{"formula": "orthorhombic intermetallic Y12Ni5Al", "sg": "Immm, orthorhombic", "xc": "DFT-r2SCAN", "remark": "metallic, and in good metals electrons carry most of the heat", "K/G": 2.22, "longitudinal wave speed c_L [km/s]": 4.23, "transverse sound velocity [km/s]": 2.25, "mean sound velocity v_m [km/s]": 2.51, "Θ_D [K]": 257, "κ_L,min [W/(m·K)]": 0.57}
{"formula": "tetragonal lanthanum yttrium boride LaYB12", "sg": "P4/mmm, tetragonal", "xc": "DFT-r2SCAN", "density of electronic states at ε_F [per eV per atom]": 0.11}
{"formula": "monoclinic intermetallic CoGaSn", "sg": "C2/m, monoclinic", "xc": "DFT-r2SCAN", "avg. Bader charge (Co) [e]": -0.45, "avg. Bader charge (Ga) [e]": 0.13, "avg. Bader charge (Sn) [e]": 0.32}
{"formula": "tetragonal chromium hafnium titanium oxide CrHfTiO6", "sg": "P42nm, tetragonal", "xc": "r2SCAN+U shifted to the HSE06 gap", "static index of refraction (electronic only)": 2.51, "high-frequency dielectric constant": 6.30, "RI at 589 nm": 3.01, "long-wavelength Δn": 0.058, "double refraction for 589 nm light": 0.330, "E_onset (direct absorption, α = 1/μm) [eV]": 1.77}
{"formula": "triclinic potassium mercury palladium bromide KHg2PdBr8", "sg": "P-1, triclinic", "xc": "r2SCAN+rVV10", "V/N [Å3/atom]": 30}
{"formula": "orthorhombic sodium calcium cadmium antimonide Na2CaCdSb2", "sg": "Pmc21, orthorhombic", "xc": "DFT-HSE06", "theoretical band gap [eV]": 1.0}
{"formula": "monoclinic CH4NaO7P2Sm", "sg": "P21/c, monoclinic", "xc": "r2SCAN+rVV10 shifted to the HSE06 gap", "static index of refraction (electronic only)": 1.67, "high-frequency dielectric constant": 2.80, "RI at 589 nm": 1.69, "long-wavelength Δn": 0.023, "double refraction for 589 nm light": 0.024, "ν_d": 68}
{"formula": "orthorhombic barium calcium aluminum germanide Ba2CaAl2Ge2", "sg": "Immm, orthorhombic", "xc": "DFT-r2SCAN", "number of electrons in occupied 5p states per Ba atom": 6.0, "barium 5p band centre (filled states only, Fermi level at zero) [eV]": -14.26, "number of electrons in occupied 3p states per Al atom": 2.5, "aluminum 3p band centre (filled states only, Fermi level at zero) [eV]": -2.89, "number of electrons in occupied 4s states per Ge atom": 1.5, "germanium 4s band centre (filled states only, Fermi level at zero) [eV]": -8.42}
{"formula": "orthorhombic intermetallic FePd5Cu2", "sg": "Fmm2, orthorhombic", "xc": "DFT-r2SCAN", "Fe 3d contribution to N(E_F) in states per eV per Fe atom": 0.85, "Pd 4d contribution to N(E_F) in states per eV per Pd atom": 0.46, "Cu 3d contribution to N(E_F) in states per eV per Cu atom": 0.17}
{"formula": "tetragonal intermetallic ScNi4Cu8", "sg": "I4/mmm, tetragonal", "xc": "DFT-r2SCAN", "Sc 3d contribution to N(E_F) in states per eV per Sc atom": 0.48, "Ni 3d contribution to N(E_F) in states per eV per Ni atom": 0.75, "Cu 3d contribution to N(E_F) in states per eV per Cu atom": 0.12}
{"formula": "rhombohedral lanthanum zirconium sulfide LaZr4S8", "sg": "R-3m, rhombohedral", "xc": "DFT-r2SCAN", "CIE L*": 57, "a* value": -4, "yellowness (b*)": -18, "metric chroma C*_ab": 18}
{"formula": "tetragonal CaPd2AsP", "sg": "I4mm, tetragonal", "xc": "DFT-r2SCAN", "As quadrupolar coupling magnitude [MHz]": 95.5, "highest zero-field quadrupole resonance frequency of the As nuclei [MHz]": 47.7, "phosphorus electric field gradient (V_zz) [×10²¹ V/m²]": 4.48, "quadrupole asymmetry parameter for phosphorus": 0.00}